DFT results

compound & system & method & remark & change in adsorbate binding energy from the clean surface (positive = weakened, negative = strengthened) [eV] \\
\hline
Rh(CH2CHCH2)3 adsorbed on Rh(111) precovered with 3.8 N per nm² & 1.57 nm² cell & RPBE//rev-vdW-DF2 & the same calculation in rev-vdW-DF2 missed its lab check on clean surfaces; it may split as it lands; it binds differently on the clean surface & -0.33 \\
Ni(CH₂CHCH₂)₂ on Ni/Si-terminated NiSi(111) in the presence of preadsorbed CH₂CHCH₂ (1.7 × 10¹⁴ cm⁻²) & supercell area of 1.16 nm² & optB88-vdW//rev-vdW-DF2 & the same calculation in rev-vdW-DF2 missed its lab check on clean surfaces; the layer rearranges into a higher form than its reference, and a lower one may exist; it binds differently on the clean surface & 1.09 \\
MoO₂(acac)2 on O-precovered Mo(110) (9.1 O per nm²) & 1.75 nm² cell, acac: acetylacetonate & rev-vdW-DF2 & this method missed its lab check on clean surfaces; an adsorbed state may be short-lived & 0.89 \\
CH3O adsorbed on Ir(211) precovered with 1.6 (Cp) per nm² & 1.82 nm² cell & rev-vdW-DF2 & this method missed its lab check on clean surfaces; the clean surface's cell may differ in width & 0.13 \\